crystal, symmetry, system, theory, remark, result
a 3-layer stack of WSe2 in AbA BcB CaC stacking, -, "sites lettered from the bottom, anions in capitals, doped by two symmetric gates, carriers at 300 K, atoms held fixed, steps are vacuum above minus below, each extrapolated to the plane midway between the outermost atoms", r2SCAN+rVV10, this method missed its lab check, potential step at an n-type carrier density of 3×10¹³ cm⁻² -19.9 mV
4H-SiC, P63mc, "C on Si's site next to interstitial H, 4H polytype, charge 0, Cs symmetry, local vibrational mode: the 2nd highest of 5, a bend or wag of H across its bond to C", PBEsol at r2SCAN's lattice, -, wave number within the harmonic approximation 980 cm^-1
beta-N₄Si₃, P6₃/m, "point defect V(Si), charge -2, on the N site with 3 Si at 1.73 Å, atom: N with 1 N at 1.52 Å and 2 Si at 1.72 to 1.77 Å, part of the defect", PBEsol ΔSCF on r2SCAN geometries, such values missed their lab check, N 1s core-level binding energy shift relative to the average over N sites in the perfect crystal 0.16 eV
gas-phase reaction MnF → Mn + F, -, -, a collision-limit estimate on ωB97M-V//PBE0-D3(BJ), not checked against measurements, log10 of an upper bound on the high-pressure rate constant in s⁻¹ at 200 °C -32.7; log10 of an upper bound on the high-pressure rate constant in s⁻¹ at 300 °C -24.4; log10 of an upper bound on the high-pressure rate constant in s⁻¹ at 400 °C -18.6